Relaxed structures from a DFT study of interstitial H near the interface of ZrO2/SiO2 on Si(001)

They can include metastable forms and reference structures, such as a clean host or a free molecule. Learned potentials proposed many of the starting structures, and made any amorphous part.

A periodic cell (H9O260Si244Zr66, charge +1), relaxed in HSE06:
579
Lattice="10.8885 10.8885 0 -10.8885 10.8885 0 1.0815 -0.3679 38.1182" pbc="T T T"
O -2.56 8.104 0.224
O -8.028 13.606 0.16
O 2.863 13.606 0.164
O -2.56 18.991 0.223
Si -1.42 9.259 0.297
Si -6.851 14.728 0.304
Si 4.039 14.73 0.307
Si -1.422 20.147 0.295
Si 1.602 1.72 0.432
Si 2.01 7.043 0.4
Si 1.604 12.61 0.439
Si 2.007 17.932 0.4
Si -3.679 6.967 0.519
Si -6.782 9.377 0.452
Si 4.107 9.379 0.454
Si -3.68 17.854 0.52
Si -1.707 3.566 0.643
Si -3.376 12.678 0.601
Si 7.511 12.678 0.6
Si -1.706 14.455 0.645
Si 0.249 8.138 1.575
Si -8.058 10.934 1.643
Si 2.832 10.934 1.647
Si 0.247 19.028 1.575
Si 3.031 5.448 1.738
Si -2.406 10.896 1.742
Si 8.481 10.896 1.74
Si -5.214 13.659 1.682
Si 5.675 13.66 1.684
Si 3.03 16.338 1.739
Si -2.576 5.378 1.825
Si -5.25 8.184 1.771
Si 5.638 8.183 1.772
Si -2.576 16.267 1.827
Si 0.108 2.751 1.872
Si 0.108 13.641 1.876
Si -1.1 6.786 3.022
Si -9.358 9.528 3.023
Si 1.531 9.527 3.025
Si -6.616 12.259 3.002
Si 4.273 12.259 3.004
Si -1.1 17.675 3.023
Si 1.562 4.148 3.089
Si -6.545 6.791 3.148
Si 4.344 6.79 3.149
Si -3.854 9.563 3.073
Si 7.034 9.562 3.074
Si 1.563 15.038 3.091
Si -1.102 1.285 3.212
Si -3.962 4.101 3.181
Si -1.101 12.173 3.214
Si -3.964 14.988 3.181
Si -7.975 8.183 4.408
Si -2.482 8.157 4.396
Si 2.914 8.182 4.409
Si -5.258 10.908 4.408
Si 5.631 10.908 4.409
Si -7.959 13.62 4.402
Si 2.93 13.62 4.403
Si -2.482 19.046 4.396
Si -2.537 2.701 4.458
Si 0.215 5.479 4.463
Si -10.632 10.829 4.519
Si 0.257 10.828 4.52
Si -2.538 13.589 4.458
Si 0.215 16.369 4.464
Si -5.245 5.459 4.559
Si -5.245 16.347 4.56
Si -1.156 4.084 5.796
Si 4.252 4.073 5.827
Si -3.832 6.828 5.827
Si 1.569 6.837 5.803
Si -6.603 9.536 5.784
Si -1.152 9.49 5.82
Si 4.286 9.536 5.785
Si -3.906 12.245 5.802
Si 6.983 12.246 5.803
Si -9.283 12.253 5.811
Si 1.606 12.253 5.811
Si -1.156 14.972 5.796
Si 4.253 14.962 5.828
Si -3.832 17.716 5.828
Si 1.569 17.727 5.803
Si -1.152 20.379 5.82
Si -2.526 10.879 7.137
Si 8.363 10.88 7.138
Si 0.213 2.721 7.156
Si -2.496 5.441 7.188
Si 2.91 5.465 7.16
Si -5.228 8.184 7.161
Si 0.207 8.151 7.189
Si 5.661 8.184 7.162
Si -7.937 10.899 7.184
Si 2.952 10.899 7.184
Si -5.251 13.61 7.164
Si 0.213 13.61 7.156
Si 5.638 13.61 7.165
Si -2.496 16.33 7.188
Si 2.91 16.354 7.16
Si 0.207 19.04 7.189
Si -1.173 1.356 8.5
Si -3.89 4.076 8.523
Si 1.559 4.109 8.514
Si -6.595 6.804 8.516
Si 4.293 6.804 8.515
Si -9.318 9.523 8.524
Si -3.862 9.541 8.525
Si 1.57 9.523 8.523
Si 7.026 9.541 8.525
Si -1.173 12.244 8.499
Si -6.576 12.26 8.549
Si 4.313 12.26 8.549
Si -3.889 14.964 8.522
Si 1.56 14.997 8.513
Si -1.145 6.801 8.561
Si -1.145 17.689 8.561
Si 2.951 2.778 9.862
Si -5.242 5.44 9.887
Si 0.209 5.436 9.911
Si 5.646 5.44 9.886
Si -7.937 8.175 9.886
Si -2.524 8.172 9.903
Si 2.951 8.175 9.885
Si 8.365 8.172 9.903
Si -5.196 10.905 9.896
Si 0.167 10.863 9.853
Si 5.693 10.905 9.896
Si 11.056 10.863 9.854
Si -2.541 13.59 9.881
Si 8.347 13.591 9.881
Si 2.951 13.667 9.863
Si 0.21 16.324 9.911
Si 1.559 1.374 11.099
Si 1.559 12.262 11.099
Si -1.204 4.081 11.223
Si -3.903 6.812 11.245
Si 1.583 6.815 11.245
Si 6.986 6.811 11.243
Si -6.534 9.528 11.227
Si 4.355 9.527 11.226
Si -1.203 14.968 11.222
Si 1.584 17.703 11.245
Si 4.313 4.1 11.296
Si -1.185 9.534 11.29
Si 9.704 9.534 11.29
Si -3.863 12.241 11.313
Si 7.025 12.241 11.314
Si 4.313 14.988 11.297
Si -7.923 10.97 12.428
Si 2.966 10.969 12.427
Si 0.171 2.649 12.461
Si 0.172 13.538 12.462
Si -2.552 5.462 12.601
Si 2.963 5.51 12.634
Si 0.216 8.168 12.604
Si -2.551 16.348 12.597
Si 2.963 16.399 12.636
Si 0.217 19.057 12.604
Si -5.208 8.173 12.663
Si 5.68 8.172 12.662
Si -2.56 10.845 12.726
Si 8.328 10.844 12.725
Si -5.215 13.613 12.683
Si 5.674 13.613 12.685
Si 1.527 4.039 13.735
Si 1.528 14.926 13.739
Si -9.223 9.6 13.769
Si 1.666 9.6 13.767
Si -1.162 6.816 13.961
Si -6.614 12.201 13.956
Si -1.107 12.208 13.957
Si 4.274 12.199 13.956
Si 9.781 12.208 13.956
Si -3.877 15.008 14.046
Si 7.01 15.009 14.049
Si -1.162 17.702 13.957
Si -6.638 6.915 14.081
Si 4.251 6.913 14.081
Si -3.886 9.474 14.181
Si 7.002 9.473 14.18
Si 2.615 2.516 15.098
Si 0.04 5.176 15.093
Si 2.617 13.402 15.101
Si 0.038 16.064 15.093
Si 0.559 0.182 15.187
Si -2.168 2.968 15.216
Si -7.612 8.774 15.243
Si 3.275 8.77 15.241
Si 0.559 11.07 15.185
Si -2.17 13.856 15.217
Si -5.033 5.762 15.347
Si 5.857 5.758 15.345
Si -5.795 10.399 15.256
Si 5.093 10.396 15.255
Si -2.65 7.843 15.504
Si 8.238 7.841 15.499
O 1.56 1.39 15.633
O 1.56 12.277 15.636
O -1.054 4.082 15.699
O -1.054 14.97 15.7
O -3.828 6.761 15.804
O 7.06 6.76 15.803
H 0.82 5.797 16.186
H 0.818 16.687 16.184
O 3.033 3.325 16.445
O 3.04 14.207 16.45
O 0.314 10.245 16.586
O -2.734 13.103 16.555
O 8.161 13.1 16.555
O 0.316 21.138 16.59
O 2.49 8.649 16.712
H -5.516 10.825 16.658
H 5.37 10.822 16.657
O 2.495 19.546 16.716
O 5.144 5.373 16.76
O 5.138 16.275 16.764
O -1.989 8.098 17.001
O -1.984 18.985 16.991
Si 1.287 9.364 17.554
Si 1.289 20.255 17.558
Si 2.575 3.394 17.991
Si 2.58 14.28 17.994
O -4.425 14.413 18.009
O 6.465 14.421 17.991
O -0.852 16.824 18.049
O 1.062 4.005 18.131
O -0.854 5.937 18.051
Si -3.024 13.61 18.059
Si 7.865 13.613 18.055
O 1.065 14.89 18.127
Si 5.309 4.64 18.175
Si -1.102 7.526 18.241
Si 5.312 15.533 18.174
Si -1.099 18.413 18.234
O 0.335 8.264 18.261
O 0.338 19.15 18.256
O -1.67 3.499 18.538
O -1.668 14.385 18.536
O -8.249 12.805 18.618
O 2.645 12.806 18.629
O 3.816 4.213 18.669
Si -0.393 4.515 18.688
O -8.922 10.267 18.723
O 1.971 10.267 18.712
O 3.82 15.103 18.673
Si -0.391 15.401 18.684
O -3.371 12.382 19.028
O 7.505 12.391 19.025
O -4.958 5.575 19.355
O 5.919 5.578 19.353
Si 2.052 11.643 19.555
Si -8.841 11.651 19.555
O -1.858 7.766 19.691
O -1.861 18.66 19.678
O 0.544 1.246 19.953
O 0.548 12.123 19.956
O -4.24 10.1 20.05
O 6.643 10.111 20.051
O -0.188 4.744 20.27
Si -3.354 11.447 20.326
Si 7.529 11.458 20.324
O -0.183 15.628 20.266
O -1.774 11.125 20.57
O 9.109 11.14 20.568
Si -4.527 5.198 20.868
O -7.965 11.484 20.903
O 2.928 11.46 20.901
Si -4.533 16.091 20.866
Si -0.499 1.026 21.139
Si -0.497 11.907 21.14
O -3.083 4.559 21.177
O -3.085 15.451 21.156
Si -1.697 8 21.29
Zr -4.925 8.806 21.349
Si -1.704 18.891 21.277
Zr 5.963 8.814 21.352
O -5.618 15.053 21.511
O 5.264 15.052 21.502
O -4.556 6.655 21.595
O 6.331 6.665 21.582
O -0.538 8.958 21.704
O -3.839 12.115 21.71
O 7.041 12.132 21.705
O 3.215 16.651 21.723
O -0.553 19.86 21.694
O 3.244 5.771 21.769
Zr -1.175 4.469 21.884
O -6.77 8.232 21.944
Zr -1.186 15.357 21.871
O -0.857 2.413 21.967
O 4.129 8.245 21.998
O -0.859 13.295 21.963
O -3.057 8.563 22.09
O 7.828 8.571 22.076
O -1.578 17.485 22.131
O 2.845 3.162 22.24
O -1.573 6.597 22.153
O 2.818 14.029 22.183
Si 3.849 15.248 22.211
O 1.522 18.59 22.224
Si 3.886 4.378 22.278
O 1.539 7.693 22.27
O 0.184 0.295 22.419
O 0.178 11.176 22.426
Si 2.987 18.079 22.433
Si 3.007 7.19 22.486
O -5.502 10.265 22.659
O 5.379 10.284 22.657
Zr -7.761 11.929 22.812
Zr 3.127 11.921 22.807
O 0.391 4.804 23.235
Zr 0.687 9.235 23.227
O 0.38 15.698 23.223
Zr 0.681 20.126 23.207
Zr -3.323 6.643 23.408
O -8.3 9.964 23.364
O 2.586 9.973 23.385
Zr -3.325 17.525 23.397
Zr -4.312 11.745 23.605
Zr 6.567 11.759 23.596
O -6.014 12.817 23.672
O 4.86 12.83 23.669
O 1.609 1.823 23.83
O 1.605 12.71 23.823
O 3.855 4.594 23.933
O 3.832 15.458 23.873
O -4.428 15.913 23.944
Zr -0.451 1.551 24.049
O -2.038 4.873 24.03
O -4.414 5.036 24.006
Zr -0.462 12.435 24.046
O -2.044 15.766 24.021
O -5.053 7.594 24.142
O -2.482 12.885 24.097
O 8.41 12.874 24.098
O 3.307 18.079 24.104
O 3.334 7.207 24.152
O 5.875 7.617 24.154
Zr -6.466 9.206 24.22
Zr 4.439 9.204 24.228
Zr 1.823 14.716 24.234
Zr 1.853 3.833 24.252
Zr -0.461 6.024 24.822
O 0.55 7.841 24.792
O 10.641 10.633 24.85
Zr -0.483 16.925 24.817
O 0.559 18.734 24.769
O -2.211 7.425 24.912
O -0.256 10.633 24.861
O -2.182 18.335 24.869
O -4.653 10.151 24.989
O 6.234 10.176 24.982
Zr 4.923 16.789 25.014
Zr 5.026 5.934 25.105
Zr -3.382 14.514 25.14
Zr 7.513 14.491 25.143
O -7.175 11.197 25.2
O 3.719 11.216 25.215
O 0.109 13.964 25.348
O 0.113 3.079 25.359
O 1.364 16.376 25.545
O 1.375 5.486 25.553
O -4.313 12.566 25.627
O 6.562 12.602 25.619
Zr -6.355 13.079 25.818
Zr 4.523 13.083 25.823
O 2.715 3.023 25.997
O 2.717 13.94 25.982
Zr 2.138 7.317 26.141
O -7.197 8.755 26.122
O 3.707 8.766 26.135
O -5.3 14.899 26.056
O 5.596 14.949 26.102
Zr 2.11 18.211 26.129
O 6.692 6.282 26.46
O -4.376 6.48 26.54
O 3.747 6.028 26.639
O 8.604 9.771 26.63
O 3.747 16.948 26.617
O -1.07 6.046 26.724
O -2.268 9.786 26.683
O -1.104 16.911 26.703
Zr 8.303 7.585 26.882
Zr -2.462 7.651 26.931
Zr 10.518 10.435 26.917
Zr -0.334 10.464 26.936
Zr -4.094 10.675 26.865
Zr 6.815 10.664 26.858
O 1.477 0.791 27.009
O -2.899 3.825 27.031
H -4.862 7.219 26.96
O 1.295 9.144 27.018
Zr -7.861 10.463 27.032
Zr 3.045 10.466 27.042
O 1.495 11.694 27.012
O -2.897 14.647 27.037
O 1.278 20.028 27.007
O -0.957 1.479 27.167
O -0.933 12.378 27.179
Zr 0.949 2.734 27.263
Zr 0.947 13.64 27.259
O -6.159 11.77 27.462
O 4.719 11.794 27.474
O -4.425 8.825 27.687
O 6.477 8.867 27.706
Zr -4.378 15.81 28.023
Zr 6.481 15.74 28.096
O -0.911 18.845 28.139
O 1.905 6.88 28.193
O -0.881 7.971 28.168
O 1.881 17.768 28.179
O -0.495 3.942 28.332
O -3.616 12.039 28.305
O 7.267 12.054 28.293
O -0.488 14.834 28.323
O 2.265 14.676 28.441
O 2.258 3.766 28.453
Zr 8.901 13.393 28.548
Zr 3.369 5.473 28.644
O -2.848 6.207 28.641
Zr -1.989 13.399 28.552
O -5.965 14.567 28.607
Zr 3.35 16.389 28.64
O 4.913 14.562 28.666
O -2.852 17.08 28.672
Zr -0.917 5.877 28.916
Zr -0.919 16.782 28.886
O -5.668 6.413 28.962
O 5.212 6.406 28.989
O -8.084 9.685 29.018
O 2.838 9.67 29.02
O -0.228 10.348 29.03
O 10.624 10.351 29.017
Zr 0.882 8.535 29.147
Zr 0.831 19.424 29.131
Zr 5.605 12.716 29.386
Zr -5.273 12.781 29.358
O 0.887 1.893 29.532
Zr 5.775 8.339 29.549
O 0.904 12.795 29.532
Zr -5.096 8.365 29.587
O -3.576 14.36 29.564
O 7.318 14.383 29.559
O -5.472 10.494 29.817
O 5.418 10.533 29.844
O -7.154 12.402 30.029
O 3.715 12.395 30.035
O 0.179 6.977 30.268
O 0.168 17.863 30.259
Zr 2.348 2.972 30.366
O -1.63 12.754 30.433
O 9.238 12.76 30.428
Zr 2.359 13.879 30.353
O 2.872 5.111 30.519
O 7.383 8.234 30.548
O 2.871 16.029 30.512
O -3.474 8.242 30.555
Zr -7.284 10.371 30.681
Zr 3.598 10.368 30.702
Zr 0.016 11.396 30.761
Zr 10.894 11.38 30.755
O -1.316 4.657 30.929
O -1.318 15.532 30.929
O 0.981 9.382 31.05
O 0.934 20.272 31.042
O -6.45 8.494 31.077
O 4.45 8.509 31.082
O -5.025 13.385 31.417
O 5.87 13.379 31.422
Zr -2.953 14.148 31.58
Zr 7.939 14.145 31.591
O 1.958 0.882 31.77
O 1.956 11.768 31.787
O 1.077 3.697 31.858
O 1.087 14.591 31.85
Si -3.147 8.43 32.129
Si 7.719 8.429 32.116
O 3.54 3.408 32.216
Si -0.284 4.518 32.157
O 3.553 14.315 32.2
Si -0.285 15.399 32.153
O -3.805 4.945 32.263
Zr 0.308 7.909 32.343
O -3.8 15.834 32.267
Zr 0.285 18.793 32.336
O 2.446 7.229 32.443
O -1.682 7.881 32.375
O 2.435 18.122 32.448
O -1.702 18.771 32.364
O -3.407 9.972 32.507
O 7.471 9.973 32.499
O -0.992 10.983 32.453
O 9.886 10.99 32.452
Zr 2.541 16.093 32.649
Zr 2.548 5.199 32.651
Si -6.043 13.496 32.689
Si 4.845 13.504 32.69
O 0.37 5.845 32.783
O -3.041 12.613 32.806
O 7.844 12.614 32.815
O 0.364 16.731 32.777
O -4.339 7.603 32.941
O 6.537 7.603 32.946
O -7.687 9.86 32.869
O 3.212 9.862 32.889
Si -2.457 11.15 33.115
Si 8.421 11.145 33.116
O -6.63 12.02 33.051
O 4.252 12.033 33.058
O 4.761 5.966 33.158
Zr -6.811 7.984 33.182
Zr 4.092 7.981 33.178
Si -8.141 11.387 33.162
Si 2.747 11.387 33.177
O 4.763 16.866 33.16
O -1.094 3.622 33.275
Si -4.481 5.96 33.291
Si 6.406 5.955 33.293
O -1.078 14.502 33.279
O -5.447 14.197 34.033
O 5.438 14.205 34.035
O 0.31 8.731 34.139
O 0.295 19.617 34.133
O 1.926 0.8 34.481
O 1.926 11.687 34.496
O 2.446 5.232 34.602
O 2.444 16.124 34.599
O -3.671 5.846 34.697
O -2.602 10.974 34.734
O 8.276 10.968 34.734
O -3.678 16.734 34.701
Si -0.881 3.449 34.936
Si -0.877 14.339 34.938
O 3.429 7.629 35.015
O 3.419 18.523 35.018
O 0.641 2.891 35.28
O 0.643 13.783 35.29
O -1.616 7.467 35.44
O -2.072 13.402 35.445
O 8.815 13.398 35.44
O -1.625 18.356 35.441
O 3.5 2.528 35.515
O -1.238 4.915 35.496
O 3.499 13.422 35.52
O -1.24 15.806 35.495
Si 1.97 1.95 35.637
Si 2.452 6.47 35.644
Si -0.128 8.146 35.575
Si 1.97 12.841 35.647
Si -5.763 13.676 35.565
Si 5.123 13.681 35.567
Si 2.444 17.36 35.644
Si -0.137 19.035 35.571
Si -2.387 6.064 35.681
O -4.665 12.462 35.696
O 6.22 12.465 35.694
Si -2.392 16.951 35.683
Si -3.053 12.143 35.756
Si 7.831 12.142 35.755
O 0.948 6.995 35.918
O 0.94 17.883 35.914
O -0.076 9.217 36.818
O -5.444 14.671 36.816
O 5.445 14.674 36.819
O -0.08 20.105 36.815
O 1.887 1.246 37.091
O 2.873 5.899 37.101
O 1.888 12.136 37.099
O 2.866 16.789 37.101
O -3.018 6.002 37.171
O -3.02 16.887 37.174
O -2.722 11.689 37.256
O 8.163 11.689 37.256
H -0.155 3.615 37.425
H -5.055 9.582 37.358
H 5.834 9.584 37.36
H -0.154 14.507 37.428
O -6.784 7.879 38.09
O 4.104 7.881 38.092
